Calculated properties

adsorbed MoI3 on silicon-terminated MoSi2(10-11) (hexagonal polymorph) by detailed balance with unit sticking on r2SCAN+rVV10//rev-vdW-DF2 (remark: the same calculation in rev-vdW-DF2 missed its lab check on binding energies; the surface itself rearranges; some starts fell apart, so it may be short-lived) → log10 k_des (s⁻¹) at 200 °C -27.1, log10 k_des (s⁻¹) at 300 °C -19.1, log10 k_des (s⁻¹) at 400 °C -13.5
CH3 on the (110) surface of tungsten by detailed balance with unit sticking on rev-vdW-DF2 (remark: this method missed its lab check on binding energies) → log10 k_des (s⁻¹) at 200 °C -11.5, log10 k_des (s⁻¹) at 300 °C -6.5, log10 k_des (s⁻¹) at 400 °C -3.1
IrF5 on the (211) surface of iridium by detailed balance with unit sticking on RPBE//rev-vdW-DF2 (remark: the same calculation in rev-vdW-DF2 missed its lab check on binding energies) → log10 k_des (s⁻¹) at 200 °C -11.2, log10 k_des (s⁻¹) at 300 °C -6.0, log10 k_des (s⁻¹) at 400 °C -2.3
SiBr3N(CH3)2* on Si-terminated TiSi2(021) (C49 phase, cell with a < c < b) by detailed balance with unit sticking on rev-vdW-DF2 (remark: this method missed its lab check on binding energies) → log10 k_des (s⁻¹) at 200 °C 11.1, log10 k_des (s⁻¹) at 300 °C 12.3, log10 k_des (s⁻¹) at 400 °C 13.1